r2SCAN meta-GGA predicts that GeHfZn$_{2}$ (P4/mmm) has an absorptive part ε$_{2}$ of the interband dielectric function averaged from 800 to 2500 nm of 14.
r2SCAN meta-GGA predicts that PrSiP3 (Pna21) has a V/N of 21.6 Å³ per atom.
r2SCAN meta-GGA predicts that SnSrZn (P6$_{3}$/mmc) has an α$_{s}$ (opaque sample) of 50 %, a daylight transmission at 10 nm thickness of 24 %, a spectral width of the indefinite-permittivity range of 0.00 eV and an absorptive part ε$_{2}$ of the interband dielectric function averaged from 800 to 2500 nm of 11.
r2SCAN+rVV10 gives In$_{4}$SnTe$_{7}$ (Pmn2$_{1}$) an average partial charge on indium by Bader partitioning of 0.80 e, an average partial charge on tin by Bader partitioning of 0.68 e and an average partial charge on tellurium by Bader partitioning of -0.55 e.